Simulation summary

* SnTiHf₂O₈ [#3]: PBEsol mean distance d_avg of the 7 nearest atoms from the Sn site 2.245 Å